| formula | space group | system | method | remark | result |
|---|---|---|---|---|---|
| gaseous Cu(O2CH)⁺ | - | doublet, cation of: (formato)copper | ωB97X-D3(BJ) | - | center-to-ligand Cu-O separation 1.925 Å; O-Cu-O bond angle 67 degrees |
| amorphous In-Ga oxide (In:Ga = 2:1) | - | O atom (bonded to 3 In and 1 Ga; 3.04 Å from the defect) at interstitial H (charge -1; as H on metal; nearest metals In at 1.8 Å, In at 2.2 Å, In at 2.5 Å, In at 3.0 Å and In at 3.2 Å) | r2SCAN | not checked against measurements; a learned potential made the glass; usually not the lowest form at this charge; includes a lasting rearrangement of the glass; without the cell's charged background, about 0.2 eV higher per unit of positive charge; with the core hole its sign may differ | O 1s binding energy shift in the initial-state approximation, relative to the O mean in the pristine film 0.21 eV; initial-state oxygen 1s core-electron binding energy minus that of the same atom without the defect 0.12 eV |
| cubic ScAl | Pm-3m, cubic | Al interstitial | r2SCAN | not checked against measurements | migration volume 4.1 Å^3; Vineyard attempt frequency 14 THz; magnitude of the unstable-mode frequency at the saddle point 1.8 THz |
| gas-phase dissociation InCpCl2 → InCpCl + Cl | - | - | r2SCAN-D4//ωB97X-D3(BJ) | not checked against measurements | dissociation energy at 0 K 3.59 eV |